Calculated properties

At the r2SCAN on r2SCAN+rVV10 geometries level, a surface Mo atom (bonded to 10 Mo, and to C of the adsorbate; 0.1 Å above the adsorbate-free surface's top heavy atom; one of 2 alike) beside reacted CO2 (split into O (on Mo) and CO (on Mo)) on pristine molybdenum (110) substrate (coverage 0.89 per nm²) (remark: other products may be lower) shows a Mo Bader charge (ground state) of 0.29 e, an atoms-in-molecules (AIM) charge on Mo with the core vacancy present and its charge counted of -0.17 e and a full span of initial-state Mo 3d5/2 XPS shifts within the set of like atoms (highest − lowest) of 0.09 eV.